Computed values

compound & space group & case & theory & remark & result \\
\hline
NaSb2NbO6 & P4mm, tetragonal & at 2 GPa & PBE+D3(BJ) & doubtful & shortest bond length from Sb to its first coordination sphere 2.001 Å \\
Ni2InSb & P21 & - & DFT (PBEsol) & - & shortest bond length from Sb to its first coordination sphere 2.500 Å; distance from antimony to the furthest atom in its first coordination sphere 2.804 Å \\
B6AlSb7 & Cm, monoclinic & - & DFT (PBE) & - & shortest bond length from Sb to its first coordination sphere 2.291 Å; distance from antimony to the furthest atom in its first coordination sphere 2.603 Å \\